pre-reactive complex for the protonolysis reaction InF3 + HCOOH → In(HCOO)F2 + HF in the gas phase, 2S+1 = 1 by PW6B95-D3(BJ)//ωB97X-D3(BJ) (remark: not checked against measurements) -> enthalpy at 298 K relative to the separated reactants -136.4 kJ/mol
added Hf atom in a-TaN, largest-void insertion with ionic relaxation, mean of the per-site values by r2SCAN meta-GGA (remark: this method missed its lab check; a learned potential made the glass; single hops understate the barrier to diffusion) -> barrier of the easiest single hop 2.28 eV, solution energy at the easiest hop's saddle (against bulk Hf) 1.44 eV
diamond cubic Si in Fd-3m, Cu on Si's site by r2SCAN meta-GGA (remark: the spin is unsure) -> unpaired electrons (charge 0) 1, unpaired electrons (charge -1) 0.0, unpaired electrons (charge -2) 1, local moment on the Cu atom (charge 0, in its PAW sphere) 0.15 μB, local moment on the Cu atom (charge -2, in its PAW sphere) 0.14 μB
gas-phase dissociative electron attachment e⁻ + Sn(NEtMe)2 → Sn(NEtMe)⁻ + NEtMe by r2SCAN-D4//ωB97X-D3(BJ) (remark: not checked against measurements) -> thermochemical threshold energy at 0 K 1.57 eV
cluster of 5 Ru atoms on W(110), best structure from the search, no reaction with the substrate by r2SCAN+rVV10 (remark: this method missed its lab check) -> binding energy per atom against isolated adatoms (positive if bound) 0.04 eV, energy to detach one atom as an isolated adatom 0.03 eV, energy per atom relative to the bulk metal 0.02 eV, binding energy per atom against free atoms (positive if bound) 6.65 eV, energy to split into adsorbed clusters of 3 and 2 atoms 0.27 eV
stepped Mo(110) surface with a single Ta adatom at a close-packed step by RPBE (remark: the same calculation in r2SCAN+rVV10 missed its lab check on metal adatoms) -> adsorption energy at the step's foot, from the free atom (negative if bound) -7.151 eV
an adatom of O on free-standing monolayer SnO by HSE06 hybrid DFT (remark: one charge is never the lowest in HSE06 (negative U); such values missed their lab check) -> transition level above valence band (0/-1) 2.86 eV, transition level below conduction band (0/-1) 1.13 eV, transition level relative to the vacuum level (0/-1) -3.24 eV, transition level above valence band (-1/-2) 2.33 eV, transition level below conduction band (-1/-2) 1.66 eV, transition level relative to the vacuum level (-1/-2) -3.77 eV
the reaction HN(CH3)2* → N(CH3)2* + H* on Al-terminated θ-CuAl2(001) by harmonic transition-state theory on rev-vdW-DF2 (remark: this method missed its lab check on barriers) -> log10 of the forward rate constant in s⁻¹ (200 °C) 5.9, log10 of the forward rate constant in s⁻¹ (300 °C) 7.2, log10 of the forward rate constant in s⁻¹ (400 °C) 8.2, log10 of the backward rate constant in s⁻¹ (300 °C, per site at unit coverages) 6.2, log10 of the reaction probability per collision from the gas (300 °C) -0.2
amorphous Al2O3 film surface with an areal OH density of 7.2/nm², reaction O-H* + MoCp2H2 → O-MoH2(C5H5)* + CpH (MoCp2H2 = bis(cyclopentadienyl)dihydridomolybdenum) at a full inhibitor layer of acetic acid (bound by AcOH + OH* → C2H3O2* + H2O; 5.4 per nm²), supercell area 1.11 nm², p_gas = 10 Pa by transition-state theory on optB88-vdW//r2SCAN+rVV10 (remark: not checked against measurements; one patch of a glass that a learned potential made; the reference layer relaxed to a lower form; the slab has a lower form; with estimated vibrations) -> log10 of the rate constant of the reaction from the adsorbed state in s⁻¹ (250 °C) -25.3
amorphous In-Ga-Zn-O (In:Ga:Zn = 10:1:1), O atom (bonded to 3 In and 1 Ga at 2.00 to 2.41 Å), non-defective cell, melt-quench realization 2 by LAK on r2SCAN geometries (remark: such values missed their lab check; a learned potential made the glass) -> quadrupole coupling C_Q of ¹⁷O 2.54 MHz
Cl-substituted m-HfO2(-111), initially bare, with 1.5 O per nm² removed and 2 Cl added for each, periodic surface cell, 1.31 nm² in area by HSE06//r2SCAN+rVV10 -> highest occupied level of the slab (relative to vacuum) -8.03 eV, lowest unoccupied level of the slab (relative to vacuum) -2.54 eV
4H-carborundum, Mo(C) center, 4H phase, hexagonal carbon site, charge state 0, Mo displaced on relaxation as in a vacancy-interstitial pair by HSE06 hybrid DFT (remark: from a small supercell, whose images affect the defect strongly) -> distance from Mo to Si (the nearest Si among the neighbors of Mo and of its starting site) 2.18 Å, stretching force constant between Mo and Si (the nearest Si among the neighbors of Mo and of its starting site) 21.9 eV/Å², distance from Mo to Si (the 2nd to 3rd nearest Si among the neighbors of Mo and of its starting site) 2.21 Å, stretching force constant between Mo and Si (the 2nd to 3rd nearest Si among the neighbors of Mo and of its starting site) 17.6 eV/Å², distance from Mo to C (the 2 nearest C among the neighbors of Mo and of its starting site) 2.34 Å, stretching force constant between Mo and C (the 2 nearest C among the neighbors of Mo and of its starting site) 7.0 eV/Å²
an isolated pair of neutral N and Hg atoms, lowest electronic state found, head-on collision, by centre-of-mass energy by scalar-relativistic LDA (remark: not checked against measurements) -> distance of closest approach (at 1 eV) 1.698 Å, distance of closest approach (at 3 eV) 1.537 Å, distance of closest approach (at 10 eV) 1.343 Å, distance of closest approach (at 30 eV) 1.138 Å, distance of closest approach (at 100 eV) 0.896 Å, distance of closest approach (at 300 eV) 0.685 Å
product complex of the gas-phase ligand exchange Cu(iPr-amd) + SiH2Cl2 → CuCl + SiH2ClN(C(CH3)(NCH(CH3)2))(CH(CH3)2), singlet; iPr-amd: N,N'-diisopropylacetamidinate by ωB97X-D3(BJ) -> entropy at 298 K and 1 bar relative to the separated reactants -187.4 J/(mol K), total Hirshfeld charge on the first reactant's atoms 0.40 e
gas-phase reaction PdCp(allyl) + H2 → PdCpH + propene by ωB97M(2)//PBE0-D3(BJ) (remark: not checked against measurements; oxidative addition wasn't searched) -> activation enthalpy at 298 K (one step, from separated reactants) 145.6 kJ/mol
w-aluminium nitride, C(N)-Li(Al), lowest-energy configuration for each charge state by DD-r2SCAN (remark: the pair may not be bound; not checked against measurements) -> transition level above valence band (-2/-3) 4.71 eV, pressure coefficient of the transition level's height above the valence band (-2/-3) 13 meV/GPa, pressure coefficient of the transition level's depth below the conduction band (-2/-3) 30 meV/GPa